First-principles data

AlxGa1−xN (x = 0.1875)/AlxGa1−xN (x = 0.3125) on a (0001) Al0.1875Ga0.8125N substrate by HSE06+SOC -> conduction band offset of Al0.3125Ga0.6875N with respect to Al0.1875Ga0.8125N 0.132 eV, theoretical band gap of Al0.1875Ga0.8125N 3.603 eV, theoretical band gap of Al0.3125Ga0.6875N 3.855 eV